Calculated properties

[HSE06] an O vacancy with added N near the interface of amorphous Al2O3 on amorphous InGaZn4O7, 5.2 Å into the amorphous Al2O3 from interface 1 (remark: one site in one model; this method missed its lab check): E(+1/-1) − E_V, with E_V of amorphous InGaZn4O7 = 2.08 eV
[TASK] V_O with NH added, near the amorphous HfO2/amorphous InGaZn4O7 interface, depth in a-HfO2 = 0.2 Å, relative to interface 1 (remark: one site in one model; one charge is only metastable; the glass itself may hold the carrier; the passivant doesn't stay bonded at the defect; the same calculation in HSE06 missed its lab check): E(+1/0) − E_V, with E_V of amorphous InGaZn4O7 = -0.30 eV